Calculated properties

Compound & Case & Functional & Remark & log₁₀ of the uptake-rate ratio of TiN(100) to SiO2 at 150 °C & log₁₀ of the uptake-rate ratio of TiN(100) to SiO2 at 250 °C \\
\hline
bare TiN(100) versus amorphous SiO2 with 4.1 OH per nm² & initial uptake of bis(cyclopentadienyl)dihydridomolybdenum after the inhibitor (dimethylamino)trimethylsilane (100 Pa; a full layer wherever it stays), precursor at 10 Pa & transition-state theory on r2SCAN+rVV10 (no better than guessing on published processes) & this method missed its lab check on sticking probabilities; first steps on ideal surfaces, not a film's selectivity; one patch of a glass that a learned potential made; the slab has a lower form; this approach missed its lab check on selectivity; uptake on SiO2 is rough; uptake on TiN(100) may be too high & 41.0 & 34.0 \\